Calculated properties

When EuAu (space group Pnma) is calculated with r2SCAN, the logarithmic derivative of the magnetic moment with respect to volume is 0.03 and the B is 51.2 GPa.